Computed values

crystal	symmetry	method	E_f [eV per atom]
Sn2PbSi5	P-42m	LDA	0.24